[HISS] an O vacancy near the interface of amorphous Al2O3 on ZnO(11-20), 3.5 Å into the amorphous Al2O3 from interface 2, at a site bonded to 3 Al (remark: one site in one model; shallow levels aren't counted; a nearby site is lower; a lower state of another sort isn't counted; a lower structure may be missing): q (E_VBM ≤ E_F ≤ E_CBM, ZnO) = 2 e